First-principles data

With HSE06-D3(BJ)//r²SCAN+rVV10, we obtain for the reaction O-H* + Hf(OtBu)4 → O-Hf(OtBu)3* + tBuOH (Hf(OtBu)4 = tetrakis(tert-butoxo)hafnium) at a full inhibitor layer of aniline (bound by aniline + OH* → C6H6N* + H2O; 4.2 per nm²), less one molecule per cell, on OH-terminated amorphous HfO$_2$ (6.7 OH nm⁻²) (supercell area of 1.19 nm²) (remark: not checked against measurements; a surface atom is drawn up, over an unknown barrier; an unconfirmed saddle; crowded by its periodic images; one patch of a glass that a learned potential made) an E$_a$ from the adsorbed state of 1.70 eV.